First-principles data

We ran r2SCAN on an O atom (bonded to 3 Ga; 2.71 Å from the defect) at interstitial H (charge -1; as H on metal; nearest metals Zn at 1.7 Å, Zn at 1.7 Å, Ga at 3.1 Å, Ga at 3.2 Å and Ga at 3.4 Å) in amorphous gallium zinc oxide with an atomic Ga:Zn ratio of 1:1 (remark: not checked against measurements; a learned potential made the glass; usually not the lowest form at this charge; without the cell's charged background, about 0.2 eV higher per unit of positive charge; with the core hole its sign may differ) and found that its initial-state O 1s core-level binding energy shift relative to the O average in the defect-free film is -0.45 eV and its ΔE$_{B}$(O 1s, initial state) with respect to the same site in the defect-free cell is -0.22 eV.

When a Ta atom (in Cl4Ta; bonded to 4 Cl, and to 2 O of the surface) of the adsorbed product of the step O-H* + TaCl5 → O-TaCl4* + HCl on hydroxylated monoclinic ZrO$_{2}$($\bar{1}$11) surface (4.5 bridging OH/nm²) (surface coverage 0.75 nm⁻²) is calculated with PBEsol ΔSCF on r2SCAN+rVV10 geometries (remark: its lab check passed, but had no case like this; its calibration, in a metal, may not carry over; the product may have lower forms; less sure for a transition metal in a compound), the Ta 4f7/2 binding energy (referenced to the vacuum level of the adsorbate-free surface, calibrated to one measured line) is 30.42 eV.